Simulation summary

We ran PBE0-D3(BJ)/SMD//B3LYP-D4 on the aqueous cleavage of the Si-H bond of SiF3-H by water (helped by NH3) (3 further explicit waters, etchant at 1 mol/L, associative path) (remark: this method missed its lab check) and found that its G(reactant complex) − G(separated reactants) at 25 °C is 33.2 kJ mol⁻¹, its Gibbs free energy of the first intermediate (adduct) relative to the separated reactants at 25 °C is -40.6 kJ mol⁻¹, its Gibbs free energy change ΔG on going from the separated reactants to the second TS (Si–O bond formation) at 25 °C is -0.7 kJ mol⁻¹, its relative Gibbs energy of the adduct INT2 (25 °C, separated reactants as zero) is -3.5 kJ mol⁻¹, its Gibbs energy of the third transition state relative to the separated reactants (Si-H breaks and 3 H transfers, 25 °C) is 45.4 kJ/mol and its ΔG of the product complex vs. separated reactants (25 °C) is -116.4 kJ mol⁻¹.
When HF<sub>2</sub>⁻-mediated Ge–O cleavage of Ge(OH)<sub>3</sub>-OSiH<sub>3</sub>, a cluster model of oxidized SiGe, in aqueous solution (1 further explicit water, etchant at 1 mol/L, associative path) is calculated with ωB97M-V/SMD//B3LYP-D4 (remark: this method missed its lab check; with so few waters the separated reactants lie too high, so the etchant seems too reactive), the G(reactant complex) − G(separated reactants) at 25 °C is 10.1 kJ mol⁻¹, the free energy of the Ge–F bond-forming transition state TS1 relative to the isolated reactants at 25 °C is 15.7 kJ mol⁻¹, the Gibbs free energy change for forming the intermediate adduct from the separated reactants at 25 °C is 3.5 kJ mol⁻¹, the Gibbs energy of the Ge–O cleavage/H-transfer transition state TS2 at 25 °C relative to the reactants at infinite separation is 21.2 kJ mol⁻¹ and the ΔG of the product complex vs. separated reactants (25 °C) is -10.9 kJ mol⁻¹.
We ran PBE0-D3(BJ)/SMD//B3LYP-D4 on the aqueous cleavage of the Si-N bond of Si(OH)2F-NHSiH3 (a cluster model of silicon nitride) by OH⁻ with N(CH3)4⁺ (3 further explicit waters, etchant at 1 mol/L, its parts already together, associative path) (remark: this method missed its lab check) and found that its G(reactant complex) − G(separated reactants) at 25 °C is -38.0 kJ mol⁻¹, its G(TS1) − ΣG(isolated reactants) at 25 °C (Si–O bond formation and 2 H transfers) is 27.1 kJ mol⁻¹, its Gibbs free energy of the first intermediate (adduct) relative to the separated reactants at 25 °C is -21.0 kJ mol⁻¹, its Gibbs free energy of the second transition state (H transfer) relative to the separated reactants at 25 °C is 10.8 kJ mol⁻¹, its relative Gibbs energy of the adduct INT2 (25 °C, separated reactants as zero) is 6.5 kJ mol⁻¹ and its ΔG(separated reactants → adduct IM3) at 25 °C is -1.8 kJ mol⁻¹.
We ran ωB97M-V/C-PCM//B3LYP-D4 on the aqueous cleavage of the Ti-O bond of Ti(OH)3-OTi(OH)3 (a cluster model of TiO2) by water (6 further explicit waters, in pure water, hydrolysis) (remark: this method missed its lab check; includes the metal's uptake of water; the metal may hold too few waters; forms with a further bridge, which can be much lower, were left out) and found that its G(reactant complex) − G(separated reactants) at 25 °C is -12.7 kJ mol⁻¹, its activation free energy ΔG‡ for breaking the Ti-O bond at 25 °C (referenced to infinitely separated reactants) is 27.6 kJ mol⁻¹ and its ΔG of the product complex vs. separated reactants (25 °C) is 30.5 kJ mol⁻¹.
We ran PBE0-D3(BJ)/SMD//B3LYP-D4 on the Si-C hydrolysis step in acidic wet etching of low-k OSG (modeled by the Si(OH)<sub>3</sub>-CH<sub>3</sub> cluster) with aqueous H<sub>3</sub>O⁺ (2 additional explicit water molecules, 1 M etchant, dissociative pathway) (remark: this method missed its lab check; probably too high, as the hydronium must stay beside the bond) and found that its G(reactant complex) − G(separated reactants) at 25 °C is 18.6 kJ mol⁻¹, its Gibbs energy of the first transition state relative to the separated reactants (Si-C breaks and H transfer, 25 °C) is 156.8 kJ/mol, its Gibbs energy of the first intermediate relative to the separated reactants (with the bond broken and nothing in its place, 25 °C) is 123.6 kJ/mol, its free energy of INT2 (bond broken, no replacement group bound) with respect to the isolated reactants at 25 °C is 133.1 kJ mol⁻¹, its TS3 free energy relative to infinitely separated reactants (Si–O bond-forming step with 2 H transfers, T = 25 °C) is 148.0 kJ mol⁻¹ and its ΔG of the product complex vs. separated reactants (25 °C) is -52.3 kJ mol⁻¹.
We ran r2SCAN-D4/SMD//B3LYP-D4 on the aqueous cleavage of the Si-C bond of Si(OH)3-CH3 (a cluster model of a low-k organosilicate) by water (no further explicit waters, etchant at 1 mol/L, direct path with no adduct) (remark: this method missed its lab check) and found that its G(reactant complex) − G(separated reactants) at 25 °C is 6.3 kJ mol⁻¹, its ΔG(TS) relative to separated reactants (Si–O formation, Si–C scission, H transfer, 25 °C) is 192.4 kJ mol⁻¹ and its ΔG of the product complex vs. separated reactants (25 °C) is -81.9 kJ mol⁻¹.
When Si–O bond cleavage in Si(OH)<sub>3</sub>-OGa(OH)<sub>2</sub>(H<sub>2</sub>O) (gallium silicate cluster model) by HF<sub>2</sub>⁻ in aqueous solution (3 extra explicit H2O, [etchant] = 1 M, associative pathway) is calculated with PBE0-D3(BJ)/SMD//B3LYP-D4 (remark: this method missed its lab check; includes the metal's uptake of water; the metal may hold too few waters; forms with a further bridge, which can be much lower, were left out), the G(reactant complex) − G(separated reactants) at 25 °C is -14.2 kJ mol⁻¹.
When the reaction in which H<sub>2</sub>O<sub>2</sub> oxidizes the Si-Si bond of the silicon model cluster Si(SiH<sub>3</sub>)(OH)<sub>2</sub>-SiH<sub>3</sub> in water (etchant 1 mol/L, concerted oxidation, no added explicit water molecules) is calculated with r2SCAN-D4/SMD//B3LYP-D4 (remark: this method missed its lab check), the G(reactant complex) − G(separated reactants) at 25 °C is 18.3 kJ mol⁻¹, the activation Gibbs energy ΔG‡ with respect to separated reactants, 2 Si–O bonds forming as Si–Si and O–O bonds break, with H transfer, 25 °C is 69.9 kJ mol⁻¹ and the ΔG of the product complex vs. separated reactants (25 °C) is -532.2 kJ mol⁻¹.
When In–O bond cleavage in In(OH)<sub>2</sub>(H<sub>2</sub>O)-OIn(OH)<sub>2</sub>(H<sub>2</sub>O) (In<sub>2</sub>O<sub>3</sub> cluster model) by two HF molecules in aqueous solution (via initial addition of the incoming ligand to the metal, 1 M etchant as a preformed complex, 3 added explicit waters) is calculated with ωB97M-V/C-PCM//B3LYP-D4 (remark: this method missed its lab check; includes the metal's uptake of water; the metal may hold too few waters; forms with a further bridge, which can be much lower, were left out), the G(reactant complex) − G(separated reactants) at 25 °C is -115.6 kJ mol⁻¹, the free energy of the In–F bond-forming transition state TS1 relative to the isolated reactants at 25 °C is -102.1 kJ mol⁻¹, the ΔG for forming the first intermediate, with the bond unbroken and a new non-water ligand on the metal, from the separate reactants at 25 °C is -145.3 kJ mol⁻¹, the Gibbs free energy change ΔG on going from the separated reactants to the second TS (In–F bond formation) at 25 °C is -102.9 kJ mol⁻¹, the Gibbs energy of the 2nd intermediate with respect to the infinitely separated reactants at 25 °C (bond retained, new group other than water coordinated to the metal) is -152.2 kJ mol⁻¹ and the relative Gibbs energy of TS3 (In-O scission, 25 °C, separated reactants = 0) is -103.8 kJ mol⁻¹.
We ran PBE0-D3(BJ)/SMD//B3LYP-D4 on HF<sub>2</sub>⁻-mediated Si–O bond breaking with NH<sub>4</sub>⁺ participation in the SiO<sub>2</sub> model compound Si(OH)<sub>2</sub>F-OSi(OH)<sub>3</sub> in water (extra explicit H2O: 3, etchant: 1 mol/L, preassociated, mechanism: associative) (remark: this method missed its lab check) and found that its G(reactant complex) − G(separated reactants) at 25 °C is -2.9 kJ mol⁻¹.
When Zr–O bond cleavage in Zr(OH)<sub>3</sub>-OZr(OH)<sub>3</sub> (a cluster model of ZrO<sub>2</sub>) by HF in aqueous solution (6 additional explicit water molecules, 1 M etchant, pathway in which the metal first binds the incoming group) is calculated with ωB97M-V/SMD//B3LYP-D4 (remark: this method missed its lab check; includes the metal's uptake of water; the metal may hold too few waters; forms with a further bridge, which can be much lower, were left out), the G(reactant complex) − G(separated reactants) at 25 °C is -113.0 kJ mol⁻¹, the free energy of the Zr–F bond-forming transition state TS1 relative to the isolated reactants at 25 °C is -82.8 kJ mol⁻¹, the ΔG for forming the first intermediate, with the bond unbroken and a new non-water ligand on the metal, from the separate reactants at 25 °C is -138.5 kJ mol⁻¹, the ΔG(TS2, 2 H transfers) vs. separated reactants at 25 °C is -108.2 kJ mol⁻¹, the Gibbs energy of the 2nd intermediate with respect to the infinitely separated reactants at 25 °C (bond retained, new group other than water coordinated to the metal) is -140.1 kJ mol⁻¹ and the ΔG(separated reactants → TS3) at 25 °C with 2 H transfers in TS3 is -93.8 kJ mol⁻¹.
When the aqueous oxidation of the Al-N bond of Al(OH)2(H2O)-NH2 (a cluster model of AlN) by H2O2 (3 further explicit waters, etchant at 1 mol/L, multistep oxidation) is calculated with ωB97M-V/SMD//B3LYP-D4 (remark: this method missed its lab check; includes the metal's uptake of water; the metal may hold too few waters), the G(reactant complex) − G(separated reactants) at 25 °C is 6.9 kJ mol⁻¹, the G(TS1) − ΣG(isolated reactants) at 25 °C (Al–O bond formation and 2 H transfers) is 50.9 kJ mol⁻¹, the Gibbs energy with respect to the infinitely separated reactants of the intermediate with the bond intact and a new group other than water coordinated to the metal at 25 °C is 20.0 kJ mol⁻¹ and the ΔG of the product complex vs. separated reactants (25 °C) is -88.3 kJ mol⁻¹.
We ran ωB97M-V/C-PCM//B3LYP-D4 on Si–N bond cleavage by H<sub>3</sub>PO<sub>4</sub> together with H<sub>3</sub>O⁺ in the silicon nitride cluster model Si(NH<sub>2</sub>)<sub>2</sub>(OH)-NH<sub>2</sub> in aqueous solution (extra explicit H2O: 3, etchant: 1 mol/L, preassociated, mechanism: associative) (remark: this method missed its lab check) and found that its G(reactant complex) − G(separated reactants) at 25 °C is -36.2 kJ mol⁻¹, its Gibbs free energy of the first intermediate (adduct) relative to the separated reactants at 25 °C is -104.7 kJ mol⁻¹, its Gibbs free energy of the second transition state (H transfer) relative to the separated reactants at 25 °C is -83.7 kJ mol⁻¹, its relative Gibbs energy of the adduct INT2 (25 °C, separated reactants as zero) is -95.3 kJ mol⁻¹, its Gibbs free energy of TS3 (Si-O bond formation) relative to the separated reactants at 25 °C is -64.0 kJ mol⁻¹ and its ΔG(separated reactants → adduct IM3) at 25 °C is -113.8 kJ mol⁻¹.
We ran ωB97M-V/C-PCM//B3LYP-D4 on the aqueous oxidation of the Si-B bond of SiH2(OH)-BH3⁻ (a cluster model of boron-doped silicon) by H2O2 with HCl (3 further explicit waters, etchant at 1 mol/L, its parts already together, one-step oxidation) (remark: this method missed its lab check) and found that its G(reactant complex) − G(separated reactants) at 25 °C is -3.2 kJ mol⁻¹, its TS free energy vs. isolated reactants (Si-O and B-O made, Si-B and O-O broken, with H transfer) at 25 °C is 98.4 kJ mol⁻¹ and its ΔG of the product complex vs. separated reactants (25 °C) is -513.8 kJ mol⁻¹.
When the aqueous cleavage of the Si-O bond of Si(OH)3-OH by water (helped by ethylenediamine) (3 extra explicit H2O, [etchant] = 1 M, associative pathway) is calculated with r2SCAN-D4/SMD//B3LYP-D4 (remark: this method missed its lab check), the G(reactant complex) − G(separated reactants) at 25 °C is -9.1 kJ mol⁻¹, the free energy of TS1 (Si–O formation with H transfer) relative to the isolated reactants at 25 °C is 41.4 kJ mol⁻¹, the Gibbs free energy change for forming the intermediate adduct from the separated reactants at 25 °C is 26.1 kJ mol⁻¹, the G(TS2) − ΣG(isolated reactants) for Si–O bond breaking with 2 H transfers at 25 °C is 39.8 kJ mol⁻¹ and the ΔG of the product complex vs. separated reactants (25 °C) is -8.6 kJ mol⁻¹.
We ran DLPNO-CCSD(T)/CBS//B3LYP-D4 plus ωB97M-V/SMD solvation on splitting of Si(CH<sub>3</sub>)F<sub>2</sub>–OSiH<sub>3</sub> (a cluster mimicking low-k organosilica) at the Si–O bond by HF under aqueous conditions (3 extra explicit H2O, [etchant] = 1 M, associative pathway) (remark: this method missed its lab check) and found that its G(reactant complex) − G(separated reactants) at 25 °C is 37.0 kJ mol⁻¹, its G(TS1) − ΣG(isolated reactants) at 25 °C (Si–F bond formation and 2 H transfers) is 63.7 kJ mol⁻¹, its Gibbs free energy of the first intermediate (adduct) relative to the separated reactants at 25 °C is 52.5 kJ mol⁻¹, its Gibbs free energy of the second transition state (H transfer) relative to the separated reactants at 25 °C is 60.2 kJ mol⁻¹, its relative Gibbs energy of the adduct INT2 (25 °C, separated reactants as zero) is 51.4 kJ mol⁻¹ and its relative Gibbs energy of TS3 (Si-O scission, 25 °C, separated reactants = 0) is 51.4 kJ mol⁻¹.
We ran PBE0-D3(BJ)/SMD//B3LYP-D4 on the aqueous cleavage of the Si-Si bond of SiH(OSiH3)2-SiH3 (a cluster model of silicon's native oxide) by F⁻ with NH4⁺ (extra explicit H2O: 3, etchant: 1 mol/L, preassociated, mechanism: associative) (remark: this method missed its lab check) and found that its G(reactant complex) − G(separated reactants) at 25 °C is 27.7 kJ mol⁻¹, its free energy of the Si–F bond-forming transition state TS1 relative to the isolated reactants at 25 °C is 43.4 kJ mol⁻¹, its Gibbs free energy of the first intermediate (adduct) relative to the separated reactants at 25 °C is 30.6 kJ mol⁻¹, its relative Gibbs energy of TS2 (Si-Si cleavage, 25 °C, separated reactants = 0) is 62.1 kJ mol⁻¹, its Gibbs energy of the 2nd intermediate with respect to the infinitely separated reactants at 25 °C (bond ruptured, new group attached to the centre) is 48.2 kJ mol⁻¹ and its ΔG(separated reactants → TS3) at 25 °C with 2 H transfers in TS3 is 57.2 kJ mol⁻¹.
We ran ωB97M-V/SMD//B3LYP-D4 on the aqueous cleavage of the Ga-O bond of Ga(OH)2(H2O)-OSn(OH)3 (a cluster model of an oxide of In, Ga, Zn or Sn, such as IGZO or ITO) by HF with H3O⁺ (via initial addition of the incoming ligand to the metal, 1 M etchant as a preformed complex, 3 added explicit waters) (remark: this method missed its lab check; includes the metal's uptake of water; the metal may hold too few waters; forms with a further bridge, which can be much lower, were left out) and found that its G(reactant complex) − G(separated reactants) at 25 °C is -108.9 kJ mol⁻¹, its G(TS1) − ΣG(isolated reactants) at 25 °C (Ga–F bond formation and 2 H transfers) is -84.6 kJ mol⁻¹, its Gibbs energy with respect to the infinitely separated reactants of the intermediate with the bond intact and a new group other than water coordinated to the metal at 25 °C is -137.4 kJ mol⁻¹, its Gibbs energy of the Ga–O cleavage/H-transfer transition state TS2 at 25 °C relative to the reactants at infinite separation is -83.2 kJ mol⁻¹ and its ΔG of the product complex vs. separated reactants (25 °C) is -120.0 kJ mol⁻¹.
We ran r2SCAN-D4/SMD//B3LYP-D4 on acid hydrolysis of the Zr–O bond in the ZrO<sub>2</sub> cluster model Zr(OH)<sub>3</sub>-OZr(OH)<sub>3</sub> by aqueous H<sub>3</sub>O⁺ (extra explicit H2O: 4, etchant: 1 mol/L, reaction type: hydrolysis) (remark: this method missed its lab check; includes the metal's uptake of water; the metal may hold too few waters; forms with a further bridge, which can be much lower, were left out) and found that its G(reactant complex) − G(separated reactants) at 25 °C is -115.5 kJ mol⁻¹, its activation free energy ΔG‡ for breaking the Zr-O bond at 25 °C (referenced to infinitely separated reactants) is -67.6 kJ mol⁻¹ and its ΔG of the product complex vs. separated reactants (25 °C) is -100.8 kJ mol⁻¹.
When Ga–N bond cleavage in GaCl<sub>2</sub>(H<sub>2</sub>O)-NHGa(OH)<sub>2</sub>(H<sub>2</sub>O) (a cluster model of GaN) by H<sub>3</sub>PO<sub>4</sub> in aqueous solution (3 additional explicit water molecules, 1 M etchant, pathway in which the metal first binds the incoming group) is calculated with r2SCAN-D4/SMD//B3LYP-D4 (remark: this method missed its lab check; includes the metal's uptake of water; the metal may hold too few waters; forms with a further bridge, which can be much lower, were left out), the G(reactant complex) − G(separated reactants) at 25 °C is -16.0 kJ mol⁻¹, the free energy of the Ga–O bond-forming transition state TS1 relative to the isolated reactants at 25 °C is 0.5 kJ mol⁻¹, the Gibbs energy with respect to the infinitely separated reactants of the intermediate with the bond intact and a new group other than water coordinated to the metal at 25 °C is -29.2 kJ mol⁻¹, the Gibbs free energy of TS2 (Ga–N bond cleavage) relative to the separated reactants at 25 °C is 30.0 kJ mol⁻¹ and the ΔG of the product complex vs. separated reactants (25 °C) is -61.6 kJ mol⁻¹.
We ran DLPNO-CCSD(T)/CBS//B3LYP-D4 plus ωB97M-V/SMD solvation on Si(CH<sub>3</sub>)(OH)<sub>2</sub>–CH<sub>3</sub> + OH⁻(aq) (Si–C cleavage, low-k SiCOH cluster model) (3 extra explicit H2O, [etchant] = 1 M, associative pathway) (remark: this method missed its lab check) and found that its G(reactant complex) − G(separated reactants) at 25 °C is -2.6 kJ mol⁻¹, its free energy of the Si–O bond-forming transition state TS1 relative to the isolated reactants at 25 °C is 67.9 kJ mol⁻¹, its Gibbs free energy change for forming the intermediate adduct from the separated reactants at 25 °C is 55.5 kJ mol⁻¹, its free energy of the second transition state (Si–C bond breaking and hydrogen transfer) relative to the isolated reactants at 25 °C is 134.2 kJ mol⁻¹ and its ΔG of the product complex vs. separated reactants (25 °C) is -97.8 kJ mol⁻¹.
We ran LC-ωPBE-D3(BJ)/SMD//B3LYP-D4 on NH<sub>2</sub>O⁻-mediated Si–N bond breaking in the Si(NHSiH<sub>3</sub>)<sub>3</sub>-NH<sub>2</sub> cluster model of silicon nitride in water (3 extra explicit H2O, [etchant] = 1 M, associative pathway) (remark: this method missed its lab check) and found that its G(reactant complex) − G(separated reactants) at 25 °C is 10.5 kJ mol⁻¹, its free energy of TS1 (Si–O formation with H transfer) relative to the isolated reactants at 25 °C is 61.4 kJ mol⁻¹, its Gibbs free energy of the first intermediate (adduct) relative to the separated reactants at 25 °C is 33.5 kJ mol⁻¹, its Gibbs free energy of the second transition state (H transfer) relative to the separated reactants at 25 °C is 41.2 kJ mol⁻¹ and its relative Gibbs energy of the adduct INT2 (25 °C, separated reactants as zero) is 9.3 kJ mol⁻¹.
We ran r2SCAN-D4/SMD//B3LYP-D4 on Sn–N bond scission in SnF<sub>3</sub>-NHSn(OH)<sub>3</sub> (oxidized Sn nitride surface cluster) by aqueous H<sub>2</sub>O<sub>2</sub> with retention of the O–O bond (3 additional explicit water molecules, 1 M etchant, pathway in which the metal first binds the incoming group) (remark: this method missed its lab check; includes the metal's uptake of water; the metal may hold too few waters; forms with a further bridge, which can be much lower, were left out) and found that its G(reactant complex) − G(separated reactants) at 25 °C is -181.5 kJ mol⁻¹, its free energy of the Sn–O bond-forming transition state TS1 relative to the isolated reactants at 25 °C is -141.2 kJ mol⁻¹, its ΔG for forming the first intermediate, with the bond unbroken and a new non-water ligand on the metal, from the separate reactants at 25 °C is -187.4 kJ mol⁻¹, its Gibbs free energy of the second transition state (H transfer) relative to the separated reactants at 25 °C is -175.0 kJ mol⁻¹, its Gibbs energy of the 2nd intermediate with respect to the infinitely separated reactants at 25 °C (bond retained, new group other than water coordinated to the metal) is -185.5 kJ mol⁻¹ and its relative Gibbs energy of TS3 (Sn-N scission, 25 °C, separated reactants = 0) is -104.7 kJ mol⁻¹.
When Ga–As bond cleavage in Ga(OH)<sub>2</sub>(H<sub>2</sub>O)-AsH<sub>2</sub> (a cluster model of GaAs) by HF in aqueous solution (4 additional explicit water molecules, 1 M etchant, pathway in which the metal first binds the incoming group) is calculated with PBE0-D3(BJ)/SMD//B3LYP-D4 (remark: this method missed its lab check; includes the metal's uptake of water; the metal may hold too few waters), the G(reactant complex) − G(separated reactants) at 25 °C is -13.1 kJ mol⁻¹, the free energy of the Ga–F bond-forming transition state TS1 relative to the isolated reactants at 25 °C is 22.2 kJ mol⁻¹, the ΔG for forming the first intermediate, with the bond unbroken and a new non-water ligand on the metal, from the separate reactants at 25 °C is -35.2 kJ mol⁻¹, the Gibbs free energy of the second transition state (H transfer) relative to the separated reactants at 25 °C is 35.4 kJ mol⁻¹, the Gibbs energy of the 2nd intermediate with respect to the infinitely separated reactants at 25 °C (bond retained, new group other than water coordinated to the metal) is 6.3 kJ mol⁻¹ and the ΔG of the product complex vs. separated reactants (25 °C) is -9.9 kJ mol⁻¹.
We ran PBE0-D3(BJ)/SMD//B3LYP-D4 on the breaking of the Si-N bond by F⁻(aq) in silicon nitride modeled as the cluster SiF<sub>3</sub>-NHSiH<sub>3</sub> (6 extra explicit H2O, [etchant] = 1 M, associative pathway) (remark: this method missed its lab check) and found that its G(reactant complex) − G(separated reactants) at 25 °C is 12.7 kJ mol⁻¹, its free energy of the Si–F bond-forming transition state TS1 relative to the isolated reactants at 25 °C is 23.6 kJ mol⁻¹, its Gibbs free energy of the first intermediate (adduct) relative to the separated reactants at 25 °C is -30.6 kJ mol⁻¹, its Gibbs free energy change ΔG on going from the separated reactants to the second TS (Si–O bond formation) at 25 °C is 4.0 kJ mol⁻¹, its relative Gibbs energy of the adduct INT2 (25 °C, separated reactants as zero) is -3.5 kJ mol⁻¹ and its ΔG(separated reactants → H-transfer TS3) at 25 °C is 0.4 kJ mol⁻¹.
When the Si(OH)<sub>2</sub>F-CH<sub>3</sub> + H2O reaction (aqueous, NH<sub>3</sub>-assisted, Si-C cleavage, low-k OSG cluster model) (3 extra explicit H2O, [etchant] = 1 M, associative pathway) is calculated with r2SCAN-D4/SMD//B3LYP-D4 (remark: this method missed its lab check), the G(reactant complex) − G(separated reactants) at 25 °C is 4.3 kJ mol⁻¹, the free energy of TS1 (Si–O formation with H transfer) relative to the isolated reactants at 25 °C is 42.3 kJ mol⁻¹, the Gibbs free energy change for forming the intermediate adduct from the separated reactants at 25 °C is 27.6 kJ mol⁻¹, the free energy of the second transition state (Si–C bond breaking and hydrogen transfer) relative to the isolated reactants at 25 °C is 136.5 kJ mol⁻¹ and the ΔG of the product complex vs. separated reactants (25 °C) is -89.1 kJ mol⁻¹.
We ran ωB97M-V/C-PCM//B3LYP-D4 on the aqueous cleavage of the Si-Ge bond of SiF3-Ge(GeH3)3 (a cluster model of SiGe) by HF2⁻ (3 further explicit waters, etchant at 1 mol/L, associative path) (remark: this method missed its lab check) and found that its G(reactant complex) − G(separated reactants) at 25 °C is 31.8 kJ mol⁻¹, its Gibbs free energy of the first intermediate (adduct) relative to the separated reactants at 25 °C is -6.5 kJ mol⁻¹, its ΔG(TS2, Si–F formation + H transfer) vs. separated reactants at 25 °C is 4.6 kJ mol⁻¹, its relative Gibbs energy of the adduct INT2 (25 °C, separated reactants as zero) is -11.6 kJ mol⁻¹, its ΔG(INT3) vs. separated reactants (bond broken, new group on the center, 25 °C) is -15.6 kJ mol⁻¹ and its ΔG of the product complex vs. separated reactants (25 °C) is -108.5 kJ mol⁻¹.
When the aqueous cleavage of the Al-N bond of Al(NH2)2(NH3)-NHAl(NH2)2(NH3) (a cluster model of AlN) by OH⁻ (3 further explicit waters, etchant at 1 mol/L, hydrolysis) is calculated with LC-ωPBE-D3(BJ)/SMD//B3LYP-D4 (remark: this method missed its lab check; a structure keeps a stray imaginary mode; includes the metal's uptake of water; the metal may hold too few waters; forms with a further bridge, which can be much lower, were left out), the G(reactant complex) − G(separated reactants) at 25 °C is -121.8 kJ mol⁻¹.
We ran r2SCAN-D4/SMD//B3LYP-D4 on the aqueous oxidation of the Si-Sb bond of SiH2(OH)-SbH2 (a cluster model of antimony-doped silicon) by H2O2 with NH3 (stepwise oxidation by 1 molar preassociated etchant with 3 added explicit waters) (remark: this method missed its lab check) and found that its G(reactant complex) − G(separated reactants) at 25 °C is 12.8 kJ mol⁻¹, its free energy of the Si–O bond-forming transition state TS1 relative to the isolated reactants at 25 °C is 42.1 kJ mol⁻¹, its Gibbs free energy of the first intermediate (adduct) relative to the separated reactants at 25 °C is 24.4 kJ mol⁻¹, its Gibbs energy of the 2nd intermediate with respect to the infinitely separated reactants at 25 °C (bond ruptured, new group attached to the centre) is 17.0 kJ mol⁻¹, its Gibbs energy of the third transition state relative to the separated reactants (Sb-O forms, O-O breaks and H transfer, 25 °C) is 27.9 kJ/mol and its ΔG of the product complex vs. separated reactants (25 °C) is -408.1 kJ mol⁻¹.
We ran ωB97M-V/C-PCM//B3LYP-D4 on the reaction of the OH⁻ anion with Zr(OH)<sub>3</sub>–OZr(OH)<sub>3</sub> (model compound for ZrO<sub>2</sub>) that cleaves the Zr–O linkage in water (extra explicit H2O: 3, etchant: 1 mol/L, reaction type: hydrolysis) (remark: this method missed its lab check; includes the metal's uptake of water; the metal may hold too few waters; forms with a further bridge, which can be much lower, were left out) and found that its G(reactant complex) − G(separated reactants) at 25 °C is -172.4 kJ mol⁻¹ and its activation free energy ΔG‡ for breaking the Zr-O bond at 25 °C (referenced to infinitely separated reactants) is -123.4 kJ mol⁻¹.
We ran DLPNO-CCSD(T)/CBS//B3LYP-D4 plus ωB97M-V/SMD solvation on the aqueous cleavage of the Si-O bond of Si(OH)3-OH by acid hydrolysis with H3O⁺ (no further explicit waters, etchant at 1 mol/L, associative path) (remark: this method missed its lab check; with so few waters the separated reactants lie too high, so the etchant seems too reactive) and found that its G(reactant complex) − G(separated reactants) at 25 °C is 1.4 kJ mol⁻¹, its free energy of the Si–O bond-forming transition state TS1 relative to the isolated reactants at 25 °C is 48.2 kJ mol⁻¹, its Gibbs free energy change for forming the intermediate adduct from the separated reactants at 25 °C is 28.0 kJ mol⁻¹, its Gibbs free energy of TS2 (Si–O bond cleavage) relative to the separated reactants at 25 °C is 47.4 kJ mol⁻¹ and its ΔG of the product complex vs. separated reactants (25 °C) is 1.9 kJ mol⁻¹.
We ran ωB97M-V/SMD//B3LYP-D4 on Hf–O bond cleavage in the hafnium silicate cluster model Hf(OSiH<sub>3</sub>)<sub>2</sub>(OH)–OSiH<sub>3</sub> by HF with H<sub>3</sub>O⁺ in aqueous solution (via initial addition of the incoming ligand to the metal, 1 M etchant as a preformed complex, 3 added explicit waters) (remark: this method missed its lab check; includes the metal's uptake of water; the metal may hold too few waters; forms with a further bridge, which can be much lower, were left out) and found that its G(reactant complex) − G(separated reactants) at 25 °C is -73.7 kJ mol⁻¹, its free energy of TS1 (Hf–F formation with H transfer) relative to the isolated reactants at 25 °C is -45.4 kJ mol⁻¹, its ΔG for forming the first intermediate, with the bond unbroken and a new non-water ligand on the metal, from the separate reactants at 25 °C is -86.0 kJ mol⁻¹, its Gibbs energy of the 2nd intermediate with respect to the infinitely separated reactants at 25 °C (bond retained, new group other than water coordinated to the metal) is -96.9 kJ mol⁻¹, its relative Gibbs energy of TS3 (Hf-O scission, 25 °C, separated reactants = 0) is -74.5 kJ mol⁻¹ and its ΔG of the product complex vs. separated reactants (25 °C) is -97.2 kJ mol⁻¹.